| Compound | Case | Method | Remark | C_Q(¹⁷O) [MHz] | EFG asymmetry parameter η |
|---|---|---|---|---|---|
| a-InGaZnO4 (low density, 4.75 g/cc) | O atom (bonded to 1 In, 2 Ga and 1 Zn; to 1 In and 2 Ga without the defect; 2.88 Å from the defect) at an O vacancy holding one H (charge +1; as H on metal; the missing O was bonded to 1 In and 2 Ga; nearest metals In at 2.0 Å, Ga at 2.7 Å, Ga at 2.9 Å, Zn at 3.2 Å and Zn at 3.3 Å) | DFT (r2SCAN) | such values missed their lab check; a learned potential made the glass; includes a lasting rearrangement of the glass | -3.73 | 0.39 |